Simulation summary

α-quartz SiO2(0001) with 9.7 F per nm², etch step (*O)2SiF2 + F(g) → (*O)SiF3 + *O• (F• breaking the Si-O back bond, from the Si side), 1.44 nm² cell
functional: transition-state theory on r2SCAN+rVV10
remark: this method missed its lab check on barriers; semilocal DFT tends to lower or remove radicals' barriers
lg(r/s⁻¹) per free surface site at 25 °C, starting from the gas at a pressure of 1 Torr: 4.0
lg(r/s⁻¹) per free surface site at 250 °C, starting from the gas at a pressure of 1 Torr: 3.9
lg(r/s⁻¹) per free surface site at 600 °C, starting from the gas at a pressure of 1 Torr: 3.9
lg(k/s⁻¹) at 25 °C, reactant already adsorbed: 7.2
lg(k/s⁻¹) at 250 °C, reactant already adsorbed: 9.4
lg(k/s⁻¹) at 600 °C, reactant already adsorbed: 10.6

Ge(100)-(2×1), with one SH and one H on each dimer, and every SH on the same side of the row, etch step (*Ge)2(*GeH)Ge(SH) + H2O(g) → (*Ge)(*GeH)Ge(OH)(SH) + *GeH (H2O breaking the Ge-Ge back bond), at a site where one Ge atom starts bonded to S at 2.26, Ge at 2.45, Ge at 2.46, Ge at 2.50 Å, 1.28 nm² cell
functional: transition-state theory on ωB97M-V//r2SCAN+rVV10
remark: r2SCAN+rVV10 missed its lab check on barriers
lg(r/s⁻¹) per free surface site at 25 °C, starting from the gas at a pressure of 1 Torr: -22.1
lg(r/s⁻¹) per free surface site at 250 °C, starting from the gas at a pressure of 1 Torr: -11.8
lg(r/s⁻¹) per free surface site at 600 °C, starting from the gas at a pressure of 1 Torr: -6.3
lg(k/s⁻¹) at 25 °C, reactant already adsorbed: -18.2
lg(k/s⁻¹) at 250 °C, reactant already adsorbed: -5.3
lg(k/s⁻¹) at 600 °C, reactant already adsorbed: 1.6

Si(100)-(2×1), with one H on each dimer atom, etch step H2O2(g) → H2O (near the surface, with no covalent bond to it) + O (on the site's neighbour Si and a further Si), with the surface's Si-Si parted (the first reaction of H2O2 near the Si-Si back bond of (*Si)2(*SiH)SiH; biaxially strained by +2%), 1.23 nm² cell
functional: transition-state theory on RPBE//r2SCAN+rVV10
remark: r2SCAN+rVV10 missed its lab check on barriers; another bond may react more easily
log10 of the rate of passage through the TS in s⁻¹ per free site from the gas-phase reactant at 1 Torr and 25 °C: -12.9
log10 of the rate of passage through the TS in s⁻¹ per free site from the gas-phase reactant at 1 Torr and 250 °C: -6.4
log10 of the rate of passage through the TS in s⁻¹ per free site from the gas-phase reactant at 1 Torr and 600 °C: -2.7

amorphous Si3N4 slab bearing 4.3 NH2 and 4.3 NH per square nanometer of surface, etch step (*N)3Si(NH2) + HF(g) → (*N)3SiF + NH3(g) (HF replacing NH2, with a neighbouring group of the surface as the proton's relay), Si site with initial Si-N bond lengths of 1.72, 1.75, 1.77 and 1.77 Å, cleavage of the 1.72 Å bond, 1.16 nm² surface cell
functional: transition-state theory on HSE06-D3(BJ)//r2SCAN+rVV10
remark: r2SCAN+rVV10 missed its lab check on barriers; its edge-sharing tetrahedra may be unusually reactive; one patch of a glass that a learned potential made; one site of one small amorphous model; the surface is metastable, as it has a lower form
log10 of the rate of passage through the TS in s⁻¹ per free site from the gas-phase reactant at 1 Torr and 250 °C: -3.4
log10 of the rate of passage through the TS in s⁻¹ per free site from the gas-phase reactant at 1 Torr and 600 °C: -1.4
log10 of the rate constant in s⁻¹ for passage from the adsorbed state through the TS at 25 °C: -12.1
log10 of the rate constant in s⁻¹ for passage from the adsorbed state through the TS at 250 °C: -1.7
log10 of the rate constant in s⁻¹ for passage from the adsorbed state through the TS at 600 °C: 3.7

H-covered Si(001)-2×1, reaction CH3(g) + H* → CH4(g) (abstraction by a radical) at a surface Ge atom next to Ge, 2.36 nm² cell
functional: transition-state theory on r2SCAN+rVV10
remark: this method missed its lab check on barriers
lg(r/s⁻¹) per vacant site for reaction from the gas phase at 400 °C and 1 Torr: 4.8
lg(r/s⁻¹) per vacant site for reaction from the gas phase at 600 °C and 1 Torr: 4.8
lg(r/s⁻¹) per vacant site for reaction from the gas phase at 800 °C and 1 Torr: 4.9

clean InP(110), reaction H2O(g) → OH* + H* (dissociative adsorption; OH goes to the In atom and H to the P atom) at two top atoms that face each other across a trough (bare In and bare P), 1.47 nm² cell
functional: transition-state theory on rev-vdW-DF2//r2SCAN+rVV10
remark: r2SCAN+rVV10 missed its lab check on barriers
lg(r/s⁻¹) per vacant site for reaction from the gas phase at 400 °C and 1 Torr: 3.4
lg(r/s⁻¹) per vacant site for reaction from the gas phase at 550 °C and 1 Torr: 3.3
lg(r/s⁻¹) per vacant site for reaction from the gas phase at 700 °C and 1 Torr: 3.3
lg(k/s⁻¹) for passage over the barrier from the adsorbed state at 400 °C: 7.9
lg(k/s⁻¹) for passage over the barrier from the adsorbed state at 550 °C: 8.8
lg(k/s⁻¹) for passage over the barrier from the adsorbed state at 700 °C: 9.5

bare α-Al2O3(1-102), etch step CH3Cl(g) → CH3 (on 1 O) + Cl (on 1 Al) (CH3Cl breaking its C-Cl bond), 1.22 nm² cell
functional: transition-state theory on HSE06-D3(BJ)//r2SCAN+rVV10
remark: not checked against measurements
log10 of the rate of passage through the TS in s⁻¹ per free site from the gas-phase reactant at 1 Torr and 250 °C: -7.7
log10 of the rate of passage through the TS in s⁻¹ per free site from the gas-phase reactant at 1 Torr and 600 °C: -3.7
log10 of the rate constant in s⁻¹ for passage from the adsorbed state through the TS at 25 °C: -17.0
log10 of the rate constant in s⁻¹ for passage from the adsorbed state through the TS at 250 °C: -4.3
log10 of the rate constant in s⁻¹ for passage from the adsorbed state through the TS at 600 °C: 2.4

(01-12) surface of InF3, ligand transfer F* + SiCl4 → Cl* + SiFCl3, which hands Cl to a top In atom (originally bonded to 6 F; already with 2 Cl in place of as many F), periodic surface cell, 1.17 nm² in area
functional: transition-state theory on ωB97M-V//r2SCAN+rVV10
remark: r2SCAN+rVV10 missed its lab check on barriers; a higher saddle may lie on the way; the saddle covers only a later part of the step
lg(r/s⁻¹) per free surface site at 150 °C, starting from the gas at a pressure of 1 Torr: -10.2
lg(r/s⁻¹) per free surface site at 250 °C, starting from the gas at a pressure of 1 Torr: -8.0
lg(r/s⁻¹) per free surface site at 350 °C, starting from the gas at a pressure of 1 Torr: -6.5
lg(k/s⁻¹) at 150 °C, reactant already adsorbed: -3.4
lg(k/s⁻¹) at 250 °C, reactant already adsorbed: -0.3
lg(k/s⁻¹) at 350 °C, reactant already adsorbed: 1.8